FeGa3O6 in P21/m, (100) surface, slab: large
functional: the study of adsorption in HSE06 (starting from r2SCAN's structures)
HSE06 adsorption energy of OOH: 4.53 eV
HSE06 adsorption energy of H2O: -0.50 eV
HSE06-calculated ΔΔE_ads(OOH − H2O): 5.03 eV